Calculated properties

Calculations on SrCd₂Br₆·8H₂O (space group P2₁2₁2, No. 18) with r²SCAN+rVV10 yield a C44 of 12.8 GPa, a C55 of 11.3 GPa and a C66 of 12.3 GPa.

Calculations on BeLa₃S₇V (space group P6₃, No. 173) with r2SCAN meta-GGA yield a C11 of 98.0 GPa, a C12 of 44.2 GPa, a C13 of 40.4 GPa, a C33 of 90.1 GPa and a C44 of 34.5 GPa.

Calculations on GaLa₃Zn₂ (space group Cmmm, No. 65) with r2SCAN meta-GGA yield a C44 of 34.4 GPa, a C55 of 34.1 GPa and a C66 of 12.0 GPa.

Calculations on OSc₃Zn (space group C2/m, No. 12) with r2SCAN meta-GGA yield a C11 of 151 GPa, a C12 of 42.0 GPa, a C13 of 51.8 GPa, a C22 of 137 GPa, a C23 of 62.3 GPa and a C33 of 149 GPa.